Calculated properties

Task: estimate the HSE06@PBE result for Al1 B3 N4 [C2/m, monoclinic] (at a pressure of 4 GPa).
Answer: calculated energy gap 3.2 eV

Task: estimate the GFN1-xTB (tight binding) result for Se6 Si1 W6 Zn1 [P-6, hexagonal] (at a pressure of 6 GPa).
Answer: volume per atom 18 Å³ per atom